Crystal & Case & Theory & Remark & Result \\
\hline
Al-terminated θ-CuAl2(001) with subsurface interstitial Cl & 1.4 Cl nm⁻², minimum-energy site for 2.15 Å ≤ depth ≤ 5 Å & BEEF-vdW on rescaled rev-vdW-DF2 geometries & the same calculation in rev-vdW-DF2 missed its lab check on pure metals; metastable, as a structure with a displaced host atom lies lower & E_abs of Cl (gas ref. HCl − 0.5 H2, exothermic negative) 2.41 eV; energy relative to the Cl adatom 3.97 eV \\
clean m-HfO2(001) & F atom (in C4F4; bonded to C, and to Hf of the surface) of reacted hexafluorobutadiene (split into C4F4 (on Hf and O) and 2 × F (on Hf)), surface coverage 0.95 nm⁻² & PBEsol ΔSCF on r2SCAN+rVV10 geometries & its lab check passed, but had no case like this; the surface is metastable, as it has a lower form; other products may be lower & binding energy Eb of the fluorine 1s level with respect to the vacuum level of the surface without adsorbates (calibrated to one measured line) 691.55 eV \\
substrate-free Hf0.5Zr0.5O2 film 5 cation layers thick, cut parallel to the (101) plane of the tetragonal P42/nmc crystal & indices defined for lattice constants 3.6, 3.6, 5.2 Å, hafnium and zirconium occupying alternate planes, double-sided adsorption with 1 HF per side in a 45 Å² cell & one-shot HSE06 on r2SCAN+rVV10 orbitals and geometries & not checked against measurements; the bare film is only metastable & average adsorption energy E_ads per HF molecule, referenced to the clean slab (negative if favourable) -2.239 eV \\
normal spinel magnesium aluminate & Ru_Al defect & r2SCAN with HSE06 band edges & a further charge may be stable & highest stable charge state 2 e; lowest thermodynamically stable charge state -1 e \\
clean Ta(110) & Cl atom (bonded to 3 Ta of the surface) of the adsorbed product of the step SiH2Cl2 → SiH2Cl* + Cl*, surface coverage 0.81 nm⁻² & PBEsol ΔSCF on r2SCAN+rVV10 geometries & not checked against measurements; the product may have lower forms & ΔBE(Cl 2p3/2) vs. Cl bonded to Si in SiH2Cl2(g) (adsorbate-free surface work function Φ added) -1.82 eV \\
reaction Zr(CH3)Cp2* → ZrCp2* + CH3* on Si-terminated ZrSi2(021) (axes c < a < b) & - & rev-vdW-DF2 & - & Zr-C bond length in the transition state (breaking bond) 3.30 angstrom; imaginary frequency of the transition state (magnitude, rigid slab) 155 cm^-1; net adsorbate charge at the transition state from Bader analysis 0.14 e; ZPE(TS) − ZPE(reactant state) 0.00 eV \\
F-covered AlN(10-10) at a coverage of 6.5 F atoms/nm², starting from the clean surface & simulation cell with a 0.93 nm² cross-section parallel to the surface & HSE06//r2SCAN+rVV10 & a rebuilt layer, which a real surface needn't reach & VBM of the upper half of the slab vs. vacuum -7.86 eV; LUMO level of the upper half of the slab relative to vacuum -3.96 eV \\
clean Ru(0001) & band of the umbrella of CH3 bonded to Ru and Si (2 modes per cell) at the reacting site before the step SiMe3* → SiMe2* + Me* (earlier: SiMe3(NMe2) dissociates at its bond to NMe2), cell covering 1.0 square nanometres & rev-vdW-DF2 & such values missed their lab check in r2SCAN+rVV10 & intensity-weighted mean harmonic frequency 1268 cm^-1 \\